trigonal TmTh₂Pt₂AgSn₃ in P3m1 (temperature: 300, carriers: holes, doping: 19) was studied in r²SCAN, where its μ_h (AMSET, 300 K, second-best axis) equals 601 cm²/(V s), its relative contribution of polar optical phonons to hole scattering in the pure crystal at 300 K equals 76 %, its hole POP scattering rate at 300 K (undoped crystal) equals 7.0 per ps, its μ_h (p = 10¹⁹ cm⁻³, 300 K, AMSET) equals 312 cm²/(V s), its hole conductivity σ_p from AMSET (10¹⁹ holes/cm³, 300 K) equals 500 S/cm and its p-type PF_max (AMSET, best axis, 300 K) equals 78.6 μW/(cm K²).

Within r²SCAN, LiAl3GeSb2 in Imm2 (temperature: 300, carriers: holes, doping: 19) is found to have a μ_h (AMSET, 300 K, second-best axis) of 501 cm²/(V s), a relative contribution of polar optical phonons to hole scattering in the pure crystal at 300 K of 86 %, a hole POP scattering rate at 300 K (undoped crystal) of 8.3 per ps, a μ_h (p = 10¹⁹ cm⁻³, 300 K, AMSET) of 230 cm²/(V s), a hole conductivity σ_p from AMSET (10¹⁹ holes/cm³, 300 K) of 369 S/cm and a p-type PF_max (AMSET, best axis, 300 K) of 28.0 μW/(cm K²).

tetragonal AgMgBeAlTe₄ in I-4 (temperature: 300, carriers: holes, doping: 19) was studied in r²SCAN, where its μ_h (AMSET, 300 K, second-best axis) equals 69 cm²/(V s), its relative contribution of polar optical phonons to hole scattering in the pure crystal at 300 K equals 93 %, its hole POP scattering rate at 300 K (undoped crystal) equals 32.8 per ps, its μ_h (p = 10¹⁹ cm⁻³, 300 K, AMSET) equals 59 cm²/(V s), its hole conductivity σ_p from AMSET (10¹⁹ holes/cm³, 300 K) equals 95 S/cm and its p-type PF_max (AMSET, best axis, 300 K) equals 19.9 μW/(cm K²).

monoclinic RuInGa₂ in P2₁/c (temperature: 300, carriers: holes, doping: 19) was studied in r²SCAN, where its μ_h (AMSET, 300 K, second-best axis) equals 192 cm²/(V s), its relative contribution of polar optical phonons to hole scattering in the pure crystal at 300 K equals 97 %, its hole POP scattering rate at 300 K (undoped crystal) equals 18.8 per ps, its μ_h (p = 10¹⁹ cm⁻³, 300 K, AMSET) equals 159 cm²/(V s), its hole conductivity σ_p from AMSET (10¹⁹ holes/cm³, 300 K) equals 254 S/cm and its p-type PF_max (AMSET, best axis, 300 K) equals 35.1 μW/(cm K²).